Q: What does HSE06 hybrid DFT give for Al2 Co8 Ta1 W1 (#156)?
A: The magnetization M is 1.21 μB/atom.